Calculated properties

At the B3LYP-D4/C-PCM with no outer waters level, aqueous [CrO2(OH)2] (tetrahedral, singlet) shows a bond distance between chromium and the oxo oxygen of 1.567 Å and a length of the Cr–O(H) bond of 1.745 Å.
According to r²SCAN, an H atom (neighbours In at 1.84 Å (which has 4 O), In at 2.16 Å (4 O), In at 2.35 Å (5 O), In at 2.41 Å (5 O); nearest O at 2.50 and 2.56 Å) at an O vacancy holding two H (charge +2; as one H on metal and a hydroxyl; the missing O was bonded to 4 In; nearest metals In at 1.9 Å, In at 2.2 Å, In at 2.3 Å, In at 2.3 Å and Zn at 3.5 Å) in amorphous InZnO_x (In/Zn = 1/1) (remark: such values missed their lab check, which had only other elements; a learned potential made the glass) has a ²H C_Q of 0.037 MHz and an asymmetry η_Q of the quadrupole coupling tensor of 0.10.
At the r2SCAN+rVV10 level, one Ir atom on suspended single-layer 1H-WS2 with a pair of neighbouring V_S in the upper face (at the first-order saddle point of the penetration path) (remark: the highest hop lies on one face, not in the crossing) shows a z − z_mid, with z_mid the mid-plane of the sheet of -3.18 Å, a Bader charge on the Ir atom of 0.13 e, an atomic moment of iridium by Hirshfeld analysis of 0.67 μ_B, a net spin magnetization of 1 μ_B, a shortest Ir–S interatomic distance of 2.25 Å and a distortion energy of the sheet of 0.15 eV.
At the optB88-vdW//rev-vdW-DF2 level, the surface reaction CH3NH_ads → CH3N_ads + H_ads on NiAl(110), Al/Ni termination (remark: not checked against measurements) shows a reaction energy for separately adsorbed reactants and products of -0.26 eV.